First-principles data

Formula, Symmetry, Method, ρ [g/cm³], Energy relative to competing phases [meV/atom], Cohesive energy of the solid [eV atom⁻¹]
BiYSr₂O₆, Fm3̄m, r2SCAN, 6.18, 93, 5.28
RbCu2TaSe4, Ama2, r2SCAN+rVV10, 5.66, -11, 4.39